| Compound | Space group | System | Theory | Result | measured |
|---|---|---|---|---|---|
| NaBaBi(101̄0) surface | P6̄2m, hexagonal | d_slab = 7.4 Å | PBEsol | ionisation energy 2.88 eV | - |
| CoIrCl₆ | - | Mo_Ir in a sheet, 1 in every 4 substituted | PBE | total spin moment ms of the cell 3 Bohr magnetons; max. atomic spin moment ms 2.133 Bohr magnetons | - |
| Hf₃S₅Te | Cm, monoclinic | isolated sheet, 2 ML | PBE+D3(BJ) | cleavage energy 0.40 J/m2 | - |
| RhCoAl₂(110) surface | P4/mmm, tetragonal | d_slab = 8.3 Å | PET-OMat-S (machine-learned potential) | surface energy per unit area 1.90 J/m2 | - |
| K₄ZnP₂(112̄0) surface | R3̄m, rhombohedral | d_slab = 11.3 Å | PBE+D3 | electron affinity (EA) 2.18 eV | - |
| Li4Cd2SiGeO8 | C2 | - | MACE-MPA-0+D3(BJ) (machine-learned potential) | K0 80 GPa | - |
| FeCo₃ | - | (001)-oriented film, approximately 8 Å thick, {111} in cubic notation | PBEsol | D(E) averaged from about 0.2 eV below to about 0.2 eV above EF 1.090 states/eV per atom; spin polarization ratio near the Fermi energy -66.21 %; max. atomic spin moment ms 2.650 Bohr magnetons | - |
| MgZnCl4 | C2/m | In substituting for Mg, under +1.6% of biaxial strain in the (100) plane ({0001} on the underlying hexagonal axes), 1 in 6 | PBE+D3(BJ) | substitution energy E_sub 3.56 eV | - |
| SiGeO₄ | Pnc2, orthorhombic | - | SevenNet-0+D3(BJ) (machine-learned potential) | mean atomic volume 8.5 Å^3/atom | - |
| Cd₃SSe₂ | R3, rhombohedral | - | r2SCAN | mean atomic volume 27.7 Å^3/atom | - |
| WMo₅ | P4/mmm, tetragonal | neutral V_Mo (site 2 of 3), 24-atom supercell, Mo-rich conditions | PET-OMAD-S (machine-learned potential) | energy of formation 3.11 eV | - |
| ZrTiTe₄ | P2/m, monoclinic | isolated sheet, 1L | PBE+D3(BJ) | mean nearest-neighbor separation 2.799 angstrom; thickness between the outermost atoms 3.644 angstrom; cell length a 3.771 angstrom; b-axis lattice constant 6.578 angstrom | - |
| CuZn2InSe4 | I-42m | neutral Cu-on-Se antisite, 32-atom cell | PBEsol | calculated widest gap in the density of states around EF 0.444 eV; calculated E_LUMO − E_HOMO 0.000 eV | - |
| Ti2MnFe9N3 | P-3m1 | - | RPBE | net magnetization 0.56 μB per atom | - |
| tetragonal ZrO₂(100) surface | - | d_slab = 9.0 Å | LDA | calculated energy band gap 2.97 eV | bulk ZrO2 (tetragonal, P42/nmc): band gap = 5.8 eV |
| PtPdSe4 | P21/c | - | PBEsol | cell length a 5.731 angstrom; b-axis lattice constant 5.863 angstrom; unit cell dimension c 7.808 angstrom | - |